DFT results

DFT (r2SCAN) predicts that a neutral silver-on-gold antisite defect (Ag_{Au}) in Au3Ag7Al (No. 143) (33-atom cell, μ_i = μ_i(pure element)) has a formation energy of 0.19 eV.

DFT (PBEsol) predicts that a neutral hydrogen-site vacancy (V_{H}) in CaZnAsH (No. 166) (56-atom cell, μ_i = μ_i(pure element)) has a formation energy of 1.03 eV.